First-principles data

Calculations on the (010) surface of PtGeO3 (space group Cc) (17.6 Å film) with MACE-MPA-0 (machine-learned potential) yield a specific surface energy of 1.08 J m⁻². Calculations on ReAgO₄(001) surface (space group I4₁/a) (8.7 Å film) with MACE-MPA-0 (machine-learned potential) yield a specific surface energy of 0.25 J m⁻².